Crystal, Space group, Functional, Net magnetic moment [μB/atom]
orthorhombic B2Co2FeMn, "Fmm2, no. 42", PBE, 0.80